Simulation summary

Task: estimate the PBEsol, for the best-conducting or the mean polarisation result for Mg3PtAl3Ge2 in P-62m (wavelength: 532, thickness: 10) (remark: above a zero of ε1 at 0.87 eV that is too damped to count).
Answer: lowest plasmon energy (best-conducting or mean polarization) 15.81 eV

Q: What does r²SCAN give for Zr<sub>2</sub>Mo<sub>2</sub>C<sub>3</sub> in C2/m?
A: The intermediate-to-maximum principal plasma frequency ratio is 0.90, the solar absorptivity of a planar surface is 47 %, the T<sub>vis</sub> (daylight, 10 nm thick film) is 22 %, the −Re(ε)/Im(ε) at a wavelength of 633 nm is 0.00, the 633 nm reflectivity is 51 % and the reflectance difference between polarizations at 633 nm is 9 points.

Q: What does r2SCAN+rVV10, from the optical spectrum give for NiPdSi<sub>2</sub> in Pmc2<sub>1</sub>?
A: The intraband plasma energy ħω_p is 5.15 eV.

Task: estimate the r2SCAN+rVV10 result for the BaMg<sub>2</sub>P<sub>2</sub> (10-11) surface in P-3m1.
Answer: ionization energy 3.80 eV